Computed values

r2SCAN predicts that ScSnIO6 in P312 (remark: doubtful: two programs disagree under PBEsol) has an εs of 61.

PBEsol predicts that BeCd3S2Te2 in Fmm2 (remark: doubtful) has an εs of 11.

PBEsol gives K2PtS2 in Immm (+3% biaxial strain in the (010) plane) an εs of 11.

PBEsol gives ScBi2SbS6 in P1 (+2.4% uniaxial deformation along [001], cell otherwise fixed) an εs of 35.

PBEsol predicts that Ca2CdAs2 in Cmc2_1 (remark: doubtful) has an εs of 19.

PBEsol predicts that Ba2AuO2Br in R-3m has an εs of 9.

PBEsol predicts that BaSrCdB2O6 in Cm has an εs of 13.

r2SCAN gives InNbO4 in C2/m (constrained to the GaNbO4 lattice) an εs of 18.

r2SCAN gives FrK2F3 in P-3m1 (+2.4% uniaxial strain along [0001]) an εs of 7.

r2SCAN gives ZnAlGaSe3Te in P1 an εs of 9.

PBEsol predicts that Li2PtH6 in Fm-3m (biaxially strained by +1.2% in the (001) plane) has an εs of 11.

PBEsol gives ScVO4 in P2/c (remark: doubtful: two programs disagree under PBEsol) an εs of 43.

r2SCAN gives Zn3Ga2Se6 in R3 (+1% [0001] uniaxial strain) an εs of 10.

r2SCAN gives Bi2VSbO8 in I-4 (under 5 GPa) an εs of 37.

r2SCAN predicts that KAg2YCl6 in R-3 has an εs of 7.

PBEsol predicts that MgTi2O5 in Cmcm has an εs of 11. In experiments on MgTi2O5 (Cmcm), the static permittivity is 16 (pseudobrookite type, ceramic, 293 K, at 1 MHz).